crystal	space group	method	Sommerfeld constant γ from r2SCAN [mJ/(mol K²)]
cubic LaYSn₆	Fm3̄m	r²SCAN with the coupling to phonons	22.93